Simulation summary

Crystal  Space group  System  Theory  Mean distance to the nearest neighbour [Å]  Distance between the film's outermost nuclei [Å]  Shortest distance between two atoms [Å]
In4HgP4S  R3m  (11-20)-oriented surface, 6.2 Å thick film  DFT-HSE06  2.493  4.622  2.416